Calculated properties

We ran DFT (r2SCAN) on Heusler AlNi2Ta (on the lattice of HfNi2Al) and found that its mean distance to the nearest neighbour is 2.616 Å and its mean distance from the Ta site to its 8 nearest neighbours is 2.616 Å.
When Ti2N in P-3m1 (on the lattice of Hf2N) is calculated with DFT (r2SCAN), the mean distance to the nearest neighbour is 2.169 Å and the mean distance from the Ti site to its 3 nearest neighbours is 2.169 Å.
When AuV in P4/nmm (on the lattice of TiAu) is calculated with DFT (r2SCAN), the mean distance to the nearest neighbour is 2.756 Å and the mean distance from the V site to its 14 nearest neighbours is 2.961 Å.
When Pt3Ir5 in P4/mmm (on the lattice of Ir5Rh3) is calculated with DFT (r2SCAN), the mean distance to the nearest neighbour is 2.669 Å and the mean distance from the Pt site to its 12 nearest neighbours is 2.724 Å.